DFT results

## amorphous InGaZnO$_{4}$ with a low mass density of 5.24 g cm⁻³, Ga atom (neighbours O at 1.80, 1.86 and 1.87 Å; nearest metal Zn at 2.66 Å; 2.66 Å from the defect) with the most spin in its sphere at an O vacancy holding one H (charge 0; as H on metal; the missing O was bonded to 2 In and 2 Zn; nearest metals In at 2.0 Å, Zn at 2.2 Å, Zn at 2.2 Å, In at 2.2 Å and Ga at 2.7 Å)
HSE06 on r²SCAN geometries results
remark: not checked against measurements; a learned potential made the glass; it may ionize in a larger cell; this method's Ga and In couplings were 30 to 70% too small in two measured radicals; the isotropic part lacks core polarization; this form is never the stable one in HSE06
A$_{iso}$(⁶⁹Ga): 1593 MHz
⁶⁹Ga hyperfine tensor principal component with the smallest absolute value: 1521 MHz
⁶⁹Ga hyperfine principal value (intermediate in magnitude): 1526 MHz
⁶⁹Ga HFC tensor principal value of greatest magnitude: 1732 MHz

## am-Ga$_{2}$O$_{3}$, Ga atom (neighbours O at 1.81, 1.90, 1.92 and 2.03 Å; nearest metal Ga at 2.84 Å; 2.18 Å from the defect) at an O vacancy with one H 2.1 Å away (charge 0; as H on metal; the missing O was bonded to 2 Ga; the metals nearest to the vacant site are Ga at 1.2 Å, Ga at 2.2 Å, Ga at 3.2 Å, Ga at 3.5 Å and Ga at 3.5 Å)
HSE06 on r²SCAN geometries results
remark: not checked against measurements; a learned potential made the glass; this method's Ga and In couplings were 30 to 70% too small in two measured radicals; the isotropic part lacks core polarization; this form is never the stable one in HSE06
A$_{iso}$(⁶⁹Ga): 191 MHz
⁶⁹Ga hyperfine tensor principal component with the smallest absolute value: 176 MHz
⁶⁹Ga hyperfine principal value (intermediate in magnitude): 179 MHz
⁶⁹Ga HFC tensor principal value of greatest magnitude: 218 MHz

## amorphous Ga-Zn oxide (Ga:Zn = 5:1), Ga atom (neighbours O at 1.83, 1.87, 1.90 and 1.99 Å; nearest metal Ga at 2.92 Å; 2.13 Å from the defect) at an O vacancy (charge +1; the missing O was bonded to 3 Ga; nearest metals Ga at 1.9 Å, Ga at 2.1 Å, Ga at 2.9 Å, Ga at 3.0 Å and Zn at 3.5 Å)
r2SCAN results
remark: not checked against measurements; a learned potential made the glass; this method's Ga and In couplings were 30 to 70% too small in two measured radicals; the isotropic part lacks core polarization; this form is never the stable one in HSE06
A$_{iso}$(⁶⁹Ga): 289 MHz
⁶⁹Ga hyperfine tensor principal component with the smallest absolute value: 270 MHz
⁶⁹Ga hyperfine principal value (intermediate in magnitude): 272 MHz
⁶⁹Ga HFC tensor principal value of greatest magnitude: 325 MHz

## amorphous Ga-Zn oxide (Ga:Zn = 1:2), Ga atom (neighbours O at 1.81, 1.82, 1.88 and 1.90 Å; nearest metal Zn at 2.78 Å; 4.67 Å from the defect) at an O vacancy holding one H (charge 0; as H on metal; the missing O was bonded to 2 Ga and 1 Zn; nearest metals Zn at 1.7 Å, Ga at 2.1 Å, Ga at 2.1 Å, Ga at 3.4 Å and Zn at 3.4 Å)
r2SCAN results
remark: not checked against measurements; a learned potential made the glass; it may ionize in a larger cell; this method's Ga and In couplings were 30 to 70% too small in two measured radicals; the isotropic part lacks core polarization; this form is never the stable one in HSE06
A$_{iso}$(⁶⁹Ga): 46.5 MHz
⁶⁹Ga hyperfine tensor principal component with the smallest absolute value: 44.4 MHz
⁶⁹Ga hyperfine principal value (intermediate in magnitude): 44.7 MHz
⁶⁹Ga HFC tensor principal value of greatest magnitude: 50.5 MHz

## amorphous Ga-Zn oxide (Ga:Zn = 2:1), Ga atom (neighbours O at 1.85, 1.94, 1.95, 1.96 and 1.98 Å; nearest metal Ga at 3.09 Å; 4.43 Å from the defect) at an O vacancy (charge +1; the missing O was bonded to 2 Ga and 1 Zn; nearest metals Ga at 1.7 Å, Zn at 2.3 Å, Ga at 3.1 Å, Ga at 3.3 Å and Ga at 3.4 Å)
r2SCAN results
remark: not checked against measurements; a learned potential made the glass; it may ionize in a larger cell; this method's Ga and In couplings were 30 to 70% too small in two measured radicals; the isotropic part lacks core polarization; this form is never the stable one in HSE06
A$_{iso}$(⁶⁹Ga): 51.5 MHz
⁶⁹Ga hyperfine tensor principal component with the smallest absolute value: 50.9 MHz
⁶⁹Ga hyperfine principal value (intermediate in magnitude): 51.3 MHz
⁶⁹Ga HFC tensor principal value of greatest magnitude: 52.3 MHz